Compound & Symmetry & Case & Theory & κ$_L$ along a in a single 100 nm grain [W m⁻¹ K⁻¹] & b-axis lattice thermal conductivity of a single 100 nm grain [W m⁻¹ K⁻¹] & Single-grain lattice thermal conductivity κ$_l$ (c axis, 100 nm grain) [W m⁻¹ K⁻¹] \\
\hline
monoclinic BaMoO$_3$(SeO$_3$) & P2$_1$/c & T/K = 300 & DFT (r2SCAN) & 0.70 & 1.2 & 0.99 \\
orthorhombic Lu(SeO$_3$)Cl & Pnma & T/K = 300 & DFT (r2SCAN) & 0.98 & 3.1 & 1.7 \\
ZnIn2SnAs4 & I-42m & at 600 K & r2SCAN+rVV10 & 3.5 & 3.5 & 3.4 \\
BaBe2(BO3)2 & Fddd & at 300 K & DFT (r2SCAN) & 2.9 & 2.4 & 5.4 \\
PtSnF6 & C2/m & at 300 K & r2SCAN+rVV10 & 1.0 & 3.1 & 2.4 \\
RbPt2S3 & R-3m & at 600 K & DFT (r2SCAN) & 1.5 & 1.5 & 0.24 \\
rhombohedral La$_2$CoGaO$_6$ (lanthanum cobalt gallium oxide) & R-3 & T/K = 600 & r2SCAN+U & 1.7 & 1.7 & 2.0 \\
orthorhombic Cs$_2$MnSnTe$_4$ (cesium manganese tin telluride) & Fddd & T/K = 300 & r2SCAN+rVV10 & 0.72 & 0.28 & 0.22 \\